Computed values

Ca2PI [R-3m] by r2SCAN -> bulk modulus 36 GPa